r²SCAN gives CaFeRhC2 [I-4m2] a real permittivity ε′ at 633 nm of 4.6 and an imaginary permittivity ε″ at 633 nm of 15.
r²SCAN predicts that TaNb4B6 [Cmmm] has a real permittivity ε′ at 633 nm of 0.05 and an imaginary permittivity ε″ at 633 nm of 19.